DFT results

| crystal | case | theory | remark | log10 of the equilibrium constant at 25 °C |
|---|---|---|---|---|
| reaction [Ti(OH)4(H2O)2] + HF ⇌ [TiF(OH)3(H2O)2] + H2O in aqueous solution | - | PBE0-D3(BJ)/SMD//B3LYP-D4 with no outer waters | not checked against measurements, and ωB97M-V/SMD's mean absolute error on binding constants is 8.1 log units | 11.3 |
| aqueous equilibrium [TaO(OH)4(H2O)]⁻ + C2H2O4 ⇌ [Ta(C2O4)(OH)4]⁻ + 2 H2O | ligand, in any protonation state: oxalate | PBE0-D3(BJ)/SMD//B3LYP-D4 with 12 explicit outer waters | not checked against measurements, and ωB97M-V/SMD's mean absolute error on binding constants is 1.8 log units | 15.1 |